PBEsol predicts that MgSc14Hf (#123) has a mean density of states in a window of roughly ±0.4 eV centred on EF of 1.659 states/eV per atom. PBEsol gives the V_Te⁰ defect (site 2 of 3) in In4GaTe3Se2 (#8) (30-atom cell) a mean density of states in a window of roughly ±0.4 eV centred on EF of 0.358 states/eV per atom. EV93 predicts that the (100) Nb5Sn surface (#65) (4.6 Å film) has a mean density of states in a window of roughly ±0.2 eV centred on EF of 0.869 states/eV per atom. r²SCAN predicts that N substituting for As (site 3 of 6) in GaBAs2 (P3m1) (1 in 24) has a unit-cell parameter a of 3.726 angstrom, a c-axis length of 18.11 angstrom and a relative variation of the volume per atom of -0.327 %. HSE06 gives the V_C⁰ defect in Y2CSe (#194) (32-atom cell) a calculated ε(lowest unoccupied) − ε(highest occupied) of 0.000 eV. PBEsol predicts that the Lu_Sc defect (next to 6 Ga, 2 Mn and 6 Sc) in Sc6MnGa5 (#71) (1 in 12) (remark: doubtful: it relaxed to a cell whose proportions differ from the given one's by over 8%) has a mean density of states in a window of roughly ±0.4 eV centred on EF of 0.437 states/eV per atom. r2SCAN+rVV10 gives the V_H⁰ defect (site 2 of 3) in MnC6N6H8O2 (#12) (46-atom cell) an average outward relaxation of the first-neighbor shell around the defect of 0.062 angstrom and a maximum change in position of a host atom of 0.765 angstrom. WC gives K2SBr3Cl3 (#42) a formation energy per atom of -1.00 eV per atom.